{"formula": "Sc₄TiO₈", "sg": "Cm", "xc": "DD-r2SCANH", "excess of the least direct gap over the band gap by DD-r2SCANH [eV]": 0.00}
{"formula": "lithium niobate-type magnesium metagermanate", "xc": "G₀W₀@r2SCAN", "complexity factor of the holes by G0W0": 3.8, "hole mass by G0W0, in the lightest direction [mₑ]": 1.82, "hole mass by G0W0, in the heaviest direction [mₑ]": 3.09, "assured complexity factor of the holes by G0W0": 3.8, "assured density-of-states mass of the holes by G0W0 [mₑ]": 6.08}
{"formula": "Zr₁₀Al₉C₁₆", "sg": "P6₃/mmc", "xc": "r2SCAN, with independent particles", "film's extinction coefficient k at 248 nm": 1.72, "film's refractive index n at 248 nm": 2.80}
{"formula": "BONH₂", "sg": "P2₁/c", "xc": "an optimally tuned hybrid", "computed band gap [eV]": 7.80}